According to DFT (LDA), a neutral Co antisite on the Cu site (Co_Cu) in SnCoCu2S4 (No. 121) (32-atom cell, chemical potentials of the pure elements) (remark: doubtful: it includes the strain energy of another functional's geometry) has an energy of formation of 0.02 eV.
According to PBE+D3(BJ), a (11-20)-oriented surface of Sn2CGe (No. 160) (7.8 Å slab) (remark: doubtful: it includes the strain energy of another functional's geometry) has a surface energy γ of 0.71 J/m².
According to DFT (LDA), Li2N2S5O (No. 5) has a calculated density of 2.481 g/cc, a ⟨d_NN⟩ of 1.643 Å, an a of 9.677 Å, a b lattice parameter of 5.454 Å, a c-axis lattice parameter of 6.602 Å and a ∠(a, c) of the conventional cell of 123.1 °.
According to DFT-PBE, the (001) surface of ZnWO4 (P2/c) (5.0 Å film) has a ⟨d_NN⟩ of 1.816 Å, a slab thickness between the outermost nuclei of 4.267 Å and a minimum atomic pair distance r_min of 1.796 Å.
At the DFT-PBEsol level, a neutral N interstitial in HfTiN2 (P-6m2) (36-atom cell) shows a mean density of states in a window of roughly ±0.4 eV centred on E_F of 0.273 states/eV per atom.
At the DFT-PBEsol level, ReRbN2F2 (No. 15) shows a maximum phonon frequency at Γ (simulation cell) of 1001 cm-1.
According to DFT (LDA), a sheet of TiPS3 (R-3) (3 layers) (remark: doubtful) has a largest local magnetic moment (spin contribution) of 0.007 Bohr magnetons.
At the AM05 level, orthorhombic CrB shows a mean density of states in a window of roughly ±0.4 eV centred on E_F of 0.684 states/eV per atom.